With optB88-vdW//r2SCAN+rVV10, we obtain for the reaction Ru(acac)(CO)2* + H2 → RuH(CO)2* + Hacac on amorphous Al2O3 with 7.2 OH per nm², carrying the product of O-H* + Ru(acac)2(CO)2 → O-Ru(acac)(CO)2* + Hacac (2.22 nm² of surface per supercell) (remark: not checked against measurements; one patch of a glass that a learned potential made; the slab has a lower form) an activation barrier from the adsorbed state of 0.99 eV, a transition-state energy relative to the separated reactants of 0.37 eV, a ΔE_rxn (separated reactants → adsorbed products) of -0.43 eV, a reaction energy from the separated reactants to the separated products of 0.60 eV, a reaction energy between isolated reactants and isolated products, surface annealed of 0.48 eV and a by-product desorption energy of 1.03 eV.
Calculations on the reaction C5H13O3Si* + H2 → C5H14O3Si + H* at a full inhibitor layer of trimethoxy(propyl)silane (bound by Si(nPr)(OMe)3 + H* → SiC5H13O2* + CH4O; 1.8 per nm²) on O-terminated TiN(111) with 1 ML O on the sites of the next N layer and H on 1/3 of the O atoms (1.62 nm² of surface per supercell) with RPBE//r2SCAN+rVV10 (remark: r2SCAN+rVV10 missed its lab check on layers' densities and losses) yield an activation barrier from the adsorbed state of 2.42 eV, a transition-state energy relative to the separated reactants of 2.54 eV, a ΔE_rxn (separated reactants → adsorbed products) of 0.56 eV, a reaction energy from the separated reactants to the separated products of 0.26 eV and a by-product desorption energy of -0.30 eV.
Calculations on the reaction Ru(chd)(CO)3 → Ru(chd)(CO)2* + CO* (Ru(chd)(CO)3 = tricarbonyl(1,3-cyclohexadiene)ruthenium) on clean c-TaN(100), distorted (1.54 nm² of surface per supercell) with optB88-vdW//r2SCAN+rVV10 (remark: r2SCAN+rVV10 missed its lab check on barriers; a structure isn't fully relaxed; its electronic state is in doubt; the ideal slab's distortion is peculiar to this cell; the saddle may be that of another motion) yield an activation barrier from the adsorbed state of 0.67 eV and a transition-state energy relative to the separated reactants of -2.22 eV.
Calculations on the reaction Ru(PhEt)(Et-chd) → Ru(PhEt)* + Et-chd (with further changes of bonds; Ru(PhEt)(Et-chd) = (1-ethyl-1,4-cyclohexadiene)(ethylbenzene)ruthenium) on α-cristobalite SiO2(101) with 4.9 Si-H per nm² (1.63 nm² cell) with ωB97M-V//r2SCAN+rVV10 (remark: r2SCAN+rVV10 missed its lab check on barriers; a lower path may exist; from a constrained structure, not a true saddle) yield an activation barrier from the adsorbed state of 1.43 eV and a transition-state energy relative to the separated reactants of 0.68 eV.